Computed values

Within DFT (r2SCAN), Zr4Au3Al9 (R32) is found to have a total magnetic moment per atom of 0.0 μB/atom.